Calculated properties

compound, symmetry, functional, electronic density of states near the Fermi level (within about 0.2 eV) [states/eV per atom]
CoPdNiSi6, Imm2, r2SCAN+rVV10, 0.139